First-principles data

film of tetragonal RbN3(001) on orthorhombic perovskite BaTiO3(100)
functional: r2SCAN+rVV10
work of separation: 0.65 J/m²
shortest distance across: 2.27 Å
interface dipole: -0.18 eV

film of monoclinic LaNbO4(22-1) on rhombohedral InSe(0001)
functional: r2SCAN+rVV10
work of separation: 0.42 J/m²
shortest distance across: 2.28 Å
interface dipole: -0.20 eV

film of marcasite-type NiSb2(110) on antiferroelectric PbZrO3(100)
functional: r2SCAN+rVV10
remark: this method failed a lab check: work of separation
work of separation: 0.65 J/m²

film of orthorhombic Y3TaO7(110) on rhombohedral GeSb2Te4(0001)
functional: r2SCAN+rVV10
work of separation: 0.39 J/m²
shortest distance across: 2.80 Å
interface dipole: 0.23 eV